Simulation summary

gaseous ReI3⁻, sextet, anion of: rhenium triiodide by ωB97X-D3(BJ) → distance between the central Re atom and a coordinating I atom 2.665 Å, minimum I-Re-I angle 119 deg, maximum I-Re-I angle 121 deg